{"compound": "clean (111) surface of rhodium", "system": "reaction Ru(tmm)(CO)3 → C7H5O3Ru* + H* (by C-H scission; Ru(tmm)(CO)3 = tricarbonyl(trimethylenemethane)ruthenium) at a full inhibitor layer of aniline (bound by aniline → C6H6N* + ½ H2; 3.0 per nm²), 0.99 nm² periodic slab, gas held at 10 Pa", "method": "transition-state theory on rev-vdW-DF2//r²SCAN+rVV10", "remark": "not checked against measurements; its electronic state is in doubt; r2SCAN+rVV10's magnetism here may be an artefact; with estimated vibrations", "E_a(from adsorbed state, 250 °C) in the Arrhenius rate law [eV]": 1.77, "log k (base 10, k in s⁻¹) for the surface reaction from the adsorbed state at 250 °C": -5.8, "log10 of the backward rate constant (s⁻¹) at 250 °C": 9.3, "log10 γ (γ = reaction probability per collision) at 250 °C": -18.1}
{"compound": "amorphous MoO3, OH coverage 4.1 nm⁻² (native MoOx model)", "system": "reaction O-H* + Ru(EtCp)2 → O-Ru(EtCp)* + EtCpH (Ru(EtCp)2 = bis(ethylcyclopentadienyl)ruthenium) at a full inhibitor layer of ethanol (bound by EtOH + OH* → C2H5O* + H2O; 3.4 per nm²), less one molecule per cell,, slab cell with a surface area of 1.46 nm²", "method": "r²SCAN+rVV10", "remark": "not checked against measurements; a structure isn't fully relaxed; one patch of a glass that a learned potential made", "E(separated products) − E(separated reactants) [eV]": 0.65}
{"compound": "Si(100)-(2×1) surface with one OH and one H per dimer and all OH groups aligned on one side of the row", "system": "tricarbonyl(2,3-dimethylbutadiene)ruthenium adsorbed, slab cell with a surface area of 1.18 nm²", "method": "r²SCAN+rVV10", "d_min(O_molecule–H_surface) [Å]": 2.00}
{"compound": "hydroxylated wurtzite ZnO(0001), with 5.6 bridging OH per nm²", "system": "reaction Mo(CO)6 → Mo(CO)5* + CO, 1.08 nm² cell", "method": "ωB97M-V//r²SCAN+rVV10", "remark": "r2SCAN+rVV10 missed its lab check on barriers; the polar slab has an unscreened field", "E_a from the adsorbed state [eV]": 1.04, "apparent barrier (transition state vs. separated reactants) [eV]": 0.45}
{"compound": "a-SiO2 with an OH site density of 4.1 sites/nm²", "system": "HfCl4 adsorbed on a full inhibitor layer of phenol (bound by phenol + OH* → C6H5O* + H2O; 4.1 per nm²), less one molecule per cell,, slab cell with a surface area of 1.45 nm²", "method": "transition-state theory on HSE06-D3(BJ)//r²SCAN+rVV10", "remark": "not checked against measurements; one patch of a glass that a learned potential made; the slab has a lower form; with estimated vibrations", "molecular desorption activation energy from the local Arrhenius slope at 250 °C [eV]": 0.61, "log10 of the rate coefficient for molecular desorption in s⁻¹ at 150 °C": 9.2, "log10 of the rate coefficient for molecular desorption in s⁻¹ at 250 °C": 10.6, "log10 of the rate coefficient for molecular desorption in s⁻¹ at 350 °C": 11.6}
{"compound": "a-HfO2 with an OH site density of 6.7 sites/nm²", "system": "reaction GaCl3 → GaCl2* + Cl* at a full inhibitor layer of aniline (bound by aniline + OH* → C6H6N* + H2O; 4.2 per nm²), less one molecule per cell,, slab cell with a surface area of 1.19 nm²", "method": "optB88-vdW//r²SCAN+rVV10", "remark": "not checked against measurements; in the adsorbed product the ligand only bridges to the surface; one patch of a glass that a learned potential made", "ΔE, separated reactants → adsorbed products [eV]": -0.80}
{"compound": "clean (10-10) surface of ruthenium", "system": "reaction HfCl4 → HfCl3* + Cl* at a full inhibitor layer of (dimethylamino)trimethylsilane (bound by SiMe3(NMe2) → SiC5H14N* + ½ H2; 2.2 per nm²), slab cell with a surface area of 0.92 nm²", "method": "r²SCAN+rVV10", "remark": "not checked against measurements; r2SCAN+rVV10's magnetism here may be an artefact; the top may be a constrained point on the way into the layer", "apparent barrier (transition state vs. separated reactants) [eV]": -0.51, "transition-state destabilization by the inhibitor (positive if raised), inhibited minus uninhibited surface at their respective best sites [eV]": 3.58}
{"compound": "bare (100) face of TiN", "system": "RuO4 adsorbed on a full inhibitor layer of 1-octanethiol (bound by OctSH → C8H17S* + ½ H2; 5.6 per nm²), less one molecule per cell,, slab cell with a surface area of 1.78 nm²", "method": "transition-state theory on rev-vdW-DF2//r²SCAN+rVV10", "remark": "not checked against measurements; the reference layer relaxed to a lower form; with estimated vibrations", "molecular desorption activation energy from the local Arrhenius slope at 250 °C [eV]": 4.74, "log10 of the rate coefficient for molecular desorption in s⁻¹ at 150 °C": -38.6, "log10 of the rate coefficient for molecular desorption in s⁻¹ at 250 °C": -27.8, "log10 of the rate coefficient for molecular desorption in s⁻¹ at 350 °C": -20.5}
{"compound": "a-Al2O3 with an OH site density of 7.2 sites/nm²", "system": "reaction O-H* + MoO2Cl2 → O-MoO2Cl* + HCl at a full inhibitor layer of (dimethylamino)dimethyl(3,3,3-trifluoropropyl)silane (bound by SiMe2(C2H4CF3)(NMe2) + H* → SiC5H10F3* + C2H7N; 1.8 per nm²), less one molecule per cell,, 1.11 nm² periodic slab, gas held at 10 Pa", "method": "transition-state theory on optB88-vdW//r²SCAN+rVV10", "remark": "not checked against measurements; one patch of a glass that a learned potential made; the slab has a lower form; with estimated vibrations", "log10 of the site-normalised net rate (s⁻¹) at 250 °C, parallel reactions not considered": 4.2, "log10 of the site-normalised net rate (s⁻¹) at 400 °C, parallel reactions not considered": 4.1, "log10 of the site-normalised net rate (s⁻¹) at 550 °C, parallel reactions not considered": 3.7}
{"compound": "bare Co(0001)", "system": "reaction MoO2Cl2 → MoOCl2* + O* at a full inhibitor layer of butylphosphonic acid (bound by BuPO3H2 → PC4H10O3* + ½ H2; 5.4 per nm²), less one molecule per cell,, 1.47 nm² cell, gas at 10 Pa", "method": "transition-state theory on optB88-vdW//r²SCAN+rVV10", "remark": "not checked against measurements; from a constrained structure, not a true saddle; the inhibitors move aside, over an unknown barrier; the product can fall back, so it assumes a further step that takes 1 s; the top may be a constrained point on the way into the layer; with estimated vibrations", "log10 of the site-normalised net rate (s⁻¹) at 250 °C, parallel reactions not considered": -6.7, "log10 of the site-normalised net rate (s⁻¹) at 400 °C, parallel reactions not considered": -8.2, "log10 of the site-normalised net rate (s⁻¹) at 550 °C, parallel reactions not considered": -9.1}
{"compound": "clean CoSi2(111) terminated by a Si-Co-Si trilayer", "system": "MoO2Cl2 adsorbed on a full inhibitor layer of aniline (bound by aniline → C6H6N* + H*; 3.6 per nm²), less one molecule per cell,, 1.10 nm² periodic slab, gas held at 10 Pa", "method": "transition-state theory on rev-vdW-DF2//r²SCAN+rVV10", "remark": "not checked against measurements; with estimated vibrations", "log10 of the equilibrium fractional coverage by the intact molecule at 400 °C, ignoring reactions": 0.0}
{"compound": "clean (110) surface of tungsten", "system": "tetrakis(dimethylamido)hafnium adsorbed on a full inhibitor layer of (dimethylamino)dimethyl(octyl)silane (bound by SiMe2(nOct)(NMe2) → SiC11H26N* + CH3*; 1.3 per nm²), 1.48 nm² periodic slab, gas held at 10 Pa", "method": "transition-state theory on optB88-vdW//r²SCAN+rVV10", "remark": "not checked against measurements; its electronic state is in doubt; with estimated vibrations", "log10 of the equilibrium fractional coverage by the intact molecule at 250 °C, ignoring reactions": -5.7}
{"compound": "wz-CoO(0001) with 5.7 bridging OH nm⁻², as a model of the native oxide on cobalt", "system": "reaction HfCl4 → HfCl3* + Cl* at a full inhibitor layer of 3-hexyne (bound by hexyne + H* → C6H11*; 2.8 per nm²), slab cell with a surface area of 1.40 nm²", "method": "HSE06-D3(BJ)//r²SCAN+rVV10", "remark": "not checked against measurements; in the adsorbed product the ligand only bridges to the surface", "ΔE, separated reactants → adsorbed products [eV]": -0.67}
{"compound": "clean (111) surface of copper", "system": "reaction Si(OH)(OtBu)3 → C12H27O4Si* + H* (by O-H scission; Si(OH)(OtBu)3 = tris(tert-butoxy)(hydroxy)silane), 1.48 nm² periodic slab, gas held at 10 Pa", "method": "transition-state theory on rev-vdW-DF2//r²SCAN+rVV10", "remark": "this method missed its lab check on sticking probabilities", "E_a(from adsorbed state, 250 °C) in the Arrhenius rate law [eV]": 0.79, "log k (base 10, k in s⁻¹) for the surface reaction from the adsorbed state at 250 °C": 5.1, "log10 of the backward rate constant (s⁻¹) at 250 °C": 2.6, "log10 γ (γ = reaction probability per collision) at 250 °C": -4.7}
{"compound": "AlN(0001), with NH2 on three in four of the top Al atoms and NH3 on the rest, carrying the product of N-H* + Ru(acac)3 → N-Ru(acac)2* + Hacac", "system": "reaction Ru(acac)2* + H2 → RuH(acac)* + Hacac, 1.00 nm² cell", "method": "r²SCAN+rVV10", "remark": "not checked against measurements; a lower path may exist; the polar slab has an unscreened field; the precursor's own reaction is doubtful", "E_a from the adsorbed state [eV]": 0.97, "apparent barrier (transition state vs. separated reactants) [eV]": 0.88}
{"compound": "Cu2O(100) with 5.6 bridging OH per nm² (a model of copper's native oxide), carrying the product of O-H* + Ru(EtCp)(NC4H4) → O-Ru(EtCp)* + pyrrole", "system": "reaction Ru(EtCp)* + H2 → RuH* + EtCpH, 1.43 nm² periodic slab, gas held at 10 Pa", "method": "transition-state theory on optB88-vdW//r²SCAN+rVV10", "remark": "not checked against measurements; a spin crossing wasn't calculated; the precursor's own reaction is doubtful; the product can fall back, so it assumes a further step that takes 1 s; with estimated vibrations", "log10 of the site-normalised net rate (s⁻¹) at 150 °C, parallel reactions not considered": -15.6, "log10 of the site-normalised net rate (s⁻¹) at 250 °C, parallel reactions not considered": -14.8, "log10 of the site-normalised net rate (s⁻¹) at 350 °C, parallel reactions not considered": -14.1, "log10 of the site-normalised net rate (s⁻¹) at 450 °C, parallel reactions not considered": -11.7}
{"compound": "Si0.5Ge0.5(100)-2×1 surface with one hydrogen atom bonded to each end of every dimer", "system": "SiCl4 adsorbed, 1.22 nm² periodic slab, gas held at 10 Pa", "method": "transition-state theory on ωB97M-V//r²SCAN+rVV10", "remark": "not checked against measurements; one random arrangement of the alloy", "log10 of the equilibrium fractional coverage by the intact molecule at 250 °C, ignoring reactions": -8.3}
{"compound": "amorphous Si2N2O surface model with NH2, OH and NH groups at respective areal densities of 1.7, 3.4 and 3.4 nm⁻²", "system": "reaction O-H* + Hf(OtBu)4 → O-Hf(OtBu)3* + tBuOH (Hf(OtBu)4 = tetrakis(tert-butoxo)hafnium), slab cell with a surface area of 1.18 nm²", "method": "rev-vdW-DF2//r²SCAN+rVV10", "remark": "r2SCAN+rVV10 missed its lab check on barriers; crowded by its periodic images; its edge-sharing tetrahedra may be unusually reactive; one patch of a glass that a learned potential made; the slab has a lower form", "apparent barrier (transition state vs. separated reactants) [eV]": -0.72}
{"compound": "bare cubic TaN(100), distorted", "system": "reaction [C2H5O]* + HfCl4 → Cl* + [C2H5O]HfCl3 at a full inhibitor layer of ethanol (bound by EtOH → C2H5O* + ½ H2; 7.8 per nm²), less one molecule per cell,, slab cell with a surface area of 1.54 nm²", "method": "rev-vdW-DF2//r²SCAN+rVV10", "remark": "not checked against measurements; a higher saddle may lie on the way; an unconfirmed saddle; its electronic state is in doubt; the ideal slab's distortion is peculiar to this cell", "apparent barrier (transition state vs. separated reactants) [eV]": 2.24, "E_a from the adsorbed state [eV]": 2.57}
{"compound": "amorphous InGaZnO4 with 6.9 OH per nm²", "system": "reaction [C6H5N]H* + Ru(EtCp)2 → [C6H5N]Ru(EtCp)* + EtCpH (Ru(EtCp)2 = bis(ethylcyclopentadienyl)ruthenium) at a full inhibitor layer of aniline (bound by aniline + OH* → C6H6N* + H2O; 4.3 per nm²), 1.16 nm² cell, gas at 10 Pa", "method": "transition-state theory on optB88-vdW//r²SCAN+rVV10", "remark": "not checked against measurements; from a constrained structure, not a true saddle; its electronic state is in doubt; one patch of a glass that a learned potential made; the final products' energy is unknown; the slab has a lower form; with estimated vibrations", "log10 of the site-normalised net rate (s⁻¹) at 150 °C, parallel reactions not considered": -62.3, "log10 of the site-normalised net rate (s⁻¹) at 250 °C, parallel reactions not considered": -50.6, "log10 of the site-normalised net rate (s⁻¹) at 350 °C, parallel reactions not considered": -42.7}